| formula | system | method | remark | result |
|---|---|---|---|---|
| high-temperature clinoenstatite (magnesium metasilicate) | - | DFT-PBEsol | - | lattice constant a 10.09 Å; lattice constant b 8.729 Å; lattice constant c 5.321 Å; β of the conventional cell 112.5 ° |
| delta-Pd₂Al₃ | neutral Al-on-Pd antisite defect, 30-atom cell, Al-rich | TPSS | doubtful: it includes the strain energy of another functional's geometry | formation energy 0.17 eV |